Simulation summary

According to r2SCAN+rVV10, Cu2Se3 (P-1) has a formation energy per atom of -0.1 eV per atom. According to r2SCANh, trilead bis(orthophosphate) (C2/c) has a formation energy per atom of -2.1 eV per atom. Experimentally, Pb3(PO4)2 (C2/c) has a formation enthalpy of -620.3 kcal/mol (single crystal, 298 K). According to r2SCAN, NiAs-type chromium monoselenide has a formation energy per atom of -0.7 eV per atom. According to r2SCAN, W2Ge (P4/nmm) has a formation energy per atom of 0.1 eV per atom. At the r2SCAN+U level, Mo3PaO10 (P6mm) shows a formation energy per atom of -2.5 eV per atom. At the r2SCAN level, Zn3W4 (C2/m) shows a formation energy per atom of 0.0 eV per atom. At the r2SCAN level, V3MnNi8 (Fmmm) shows a formation energy per atom of -0.2 eV per atom. According to r2SCAN, SrSnAs (P4/nmm) has a formation energy per atom of -0.9 eV per atom. At the r2SCAN level, Ba2Co5P4 (C2/m) shows a formation energy per atom of -0.7 eV per atom. At the r2SCAN+rVV10 level, K2TeSe3 (P21/c) shows a formation energy per atom of -0.8 eV per atom. According to r2SCAN, LaFe2SiC (Cmcm) has a formation energy per atom of -0.3 eV per atom. At the r2SCAN level, Cu3Mo (P-1) shows a formation energy per atom of 0.0 eV per atom. According to r2SCAN+rVV10, RuSnPd2Te6 (P2_1/c) (spin polarisation off) has a formation energy per atom of -0.3 eV per atom. According to r2SCAN, TiGa2SrO6 (R3m) (spin polarisation off) has a formation energy per atom of -2.7 eV per atom. According to r2SCAN+rVV10, ordered PdSe0.5S0.5 (C2/c) has a formation energy per atom of -0.4 eV per atom. According to r2SCAN, Pd5NiP (P4/mmm) has a formation energy per atom of -0.3 eV per atom. According to r2SCAN+U, gallium sesquioxide (I2_12_12_1) has a formation energy per atom of -2.1 eV per atom. In the lab, Ga2O3 (C2/m) shows a formation enthalpy of -1091 kJ/mol. At the r2SCAN level, ordered In0.4Ga0.6N (P3m1) shows a formation energy per atom of -0.4 eV per atom. According to r2SCAN, MoGaCuO5 (C2/m) has a formation energy per atom of -1.7 eV per atom. At the r2SCAN level, TiWO4 (C2/m) shows a formation energy per atom of -2.7 eV per atom. According to r2SCAN, Cu3RuO4 (P2/m) has a formation energy per atom of -0.8 eV per atom. At the r2SCAN+rVV10 level, Bi2SnPd2 (Cmc2_1) shows a formation energy per atom of -0.3 eV per atom. At the r2SCAN+rVV10 level, germanium diarsenide (P-42_1m) (spin polarisation off) shows a formation energy per atom of 0.0 eV per atom. According to r2SCAN, TiAg5Hg (P4/mmm) has a formation energy per atom of 0.2 eV per atom. At the r2SCAN+U+rVV10 level, TiPb3O4 (P4_2/mbc) shows a formation energy per atom of -1.5 eV per atom. According to r2SCAN+rVV10, AsF6B (P-1) has a formation energy per atom of -2.6 eV per atom. According to r2SCAN, YRuVO6 (Cccm) has a formation energy per atom of -2.3 eV per atom. According to r2SCAN, trizinc diphosphate (P-1) has a formation energy per atom of -2.1 eV per atom. Experimentally, Zn3(PO4)2 (phase not stated) has a formation enthalpy of -2892 kJ/mol (298 K). According to r2SCAN, Ga7Ge2 (Cmce) has a formation energy per atom of 0.1 eV per atom. At the SCAN level, SiI2F2 (Fmm2) shows a formation energy per atom of -1.8 eV per atom. According to r2SCAN+rVV10, CrP2N5 (P-1) has a formation energy per atom of -0.4 eV per atom. At the r2SCAN+rVV10 level, ScPdTe3 (Cm) shows a formation energy per atom of -0.9 eV per atom.